formula & symmetry & case & theory & remark & result \\
\hline
(10-10) surface of β-Si3N4 bearing 4.5 NH2 and 4.5 NH per square nanometer & - & band of the N-H stretch of NH bonded to two Si (2 modes per cell) at the reacting site after the step N-H* + HfCl4 → N-HfCl3* + HCl, 1.3 nm² cell & DFT-PBEsol & such values missed their lab check in r2SCAN+rVV10; the product may have lower forms & harmonic wavenumber (intensity-weighted mean) 3439 cm-1 \\
hafnium(IV) silicate & No. 141 & Si–Si complex (Si_Hf–Si_Hf), charge +2, C1 symmetry, local vibrational mode: the 2nd highest of 4 found about its light atoms, in a phonon gap & PBEsol at r2SCAN's lattice & its lab check passed, but had no case like this; further local modes may be missing & harmonic wavenumber 711 cm-1 \\
α-cristobalite SiO2(101) with a single-silanol density of 4.9 nm⁻² & - & band of the O-H stretch of OH bonded to Ga and Si (one mode per cell) at the reacting site after the step Ga-O-H* + HfCl4 → Ga-O-HfCl3* + HCl (earlier: GaMe3 binds at O-H and loses Me as CH4, then H2O replaces the grafted group's Me with OH, releasing CH4 (twice)), 1.6 nm² cell & rev-vdW-DF2 & such values missed their lab check in r2SCAN+rVV10; the product may have lower forms & harmonic wavenumber 3604 cm-1 \\
H-terminated Ge(100)-(2×1) (one H per dimer atom) & - & band of the rock of CH3 bonded to N (mixed with the rock of CH3 bonded to C; rock of CH2 bonded to C and N; the higher in wavenumber of 2 such; one mode per cell) at the reacting site after the step Ge-H* + Hf(NEtMe)4 → Ge-NEtMe* + HfH(NEtMe)3, 1.3 nm² cell & r2SCAN+rVV10 & the product may have lower forms & harmonic wavenumber 1220 cm-1 \\
c-indium sesquioxide & - & In-site Li (Li_In), charge 0, C2 symmetry, local vibrational mode: the highest of 3, mainly a stretch of O-O & RPBE at r2SCAN's lattice & its lab check passed, but had no case like this & harmonic wavenumber (80-site cell, one k-point) 776 cm-1 \\
otherwise H-passivated Si(001)-(2×1) surface & - & band of the Si-Cl stretch of Cl bonded to Si (mixed with the motion of the slab's own bonds; rock of SiH3 bonded to Si; one mode per cell) at the reacting site after the step SiH3Cl(g) → SiH3* + Cl* (at the two atoms of one dimer (bare Si and bare Si)), 2.4 nm² cell & rev-vdW-DF2 & the product may have lower forms & harmonic wavenumber 480 cm-1 \\
clean Ru(0001) surface & - & loss peak (mostly the umbrella of CH3 bonded to three Ru) in the infrared difference spectrum (after less before, reacting groups only, field normal to the surface, 20 cm-1 line width) of the step AlMe2* → AlMe* + Me* (earlier: AlMe3 monomer dissociates at its bond to Me), 1.0 nm² cell & r2SCAN+rVV10 & such values missed their lab check in r2SCAN+rVV10; one Me had left the Al atom beforehand, which the equation doesn't show; other bonds also changed, which the equation doesn't show; the product may have lower forms & harmonic wavenumber 1190 cm-1 \\
gallium mononitride & - & Ge–N complex (Ge_Ga–N_i), charge +1, C1 but nearly Cs symmetry, local vibrational mode: the highest of 4, mainly a stretch of N-N & DFT (r2SCAN) & - & harmonic wavenumber 1272 cm-1; harmonic wavenumber (¹⁵N in place of ¹⁴N at the defect's N) 1251 cm-1; harmonic wavenumber (¹⁵N in place of ¹⁴N at an N 1.34 Å from the defect's N) 1251 cm-1 \\
4H-carborundum & - & Si-site vanadium neighboring a C self-interstitial, 4H polytype, charge +2, Cs symmetry, local vibrational mode: the highest of 3 found about its light atoms & RPBE at r2SCAN's lattice & further local modes may be missing & harmonic wavenumber 1289 cm-1 \\
alpha-Al2O3 & R-3c & C on O's site next to C on O's site, charge 0, C1 symmetry, local vibrational mode: the only one, mainly a stretch of C-C & RPBE at r2SCAN's lattice & its lab check passed, but had no case like this & harmonic wavenumber 1186 cm-1 \\
o-hafnium dioxide & No. 29 & Y–H complex (Y_Hf–H_i), charge 0, C1 symmetry, local vibrational mode: the 2nd highest of 2, a bend or wag of H across its bond to O & PBEsol at r2SCAN's lattice & - & harmonic wavenumber 930 cm-1 \\
amorphous InGaZnO4 with 6.9 OH/nm² & - & band of the Si-H stretch of SiH2 bonded to N and O (the higher in wavenumber of 2 such; one mode per cell) at the reacting site before the step O-SiH2(NEt2)* + H2O → O-SiH2(OH)* + HNEt2 (earlier: SiH2(NEt2)2 binds at O-H and loses NEt2 as HNEt2), 1.2 nm² cell & r2SCAN+rVV10 & such values missed their lab check in r2SCAN+rVV10; one small patch, and a learned potential made the glass & harmonic wavenumber 2195 cm-1; anharmonic wavenumber (Morse estimate) 2117 cm-1; harmonic wavenumber with D in place of H 1579 cm-1 \\
clean Co(0001) surface & - & band of the C-N stretch of NH bonded to C and two Co (one mode per cell) at the reacting site after the step aniline → NHPh* + H* (aniline dissociates at a bond to H), 0.8 nm² cell & rev-vdW-DF2 & such values missed their lab check in r2SCAN+rVV10; the product may have lower forms & harmonic wavenumber 1188 cm-1 \\
clean Mo(110) surface & - & band of the C-H stretch of CH bonded to two C and Mo (2 modes per cell) at the reacting site after the step C5H5* → C5H4* + H* (earlier: Cp is adsorbed alone), 1.1 nm² cell & r2SCAN+rVV10 & such values missed their lab check in r2SCAN+rVV10; the product may have lower forms & harmonic wavenumber (intensity-weighted mean) 3190 cm-1; anharmonic wavenumber (Morse estimate) 3062 cm-1; harmonic wavenumber with D in place of H 2362 cm-1 \\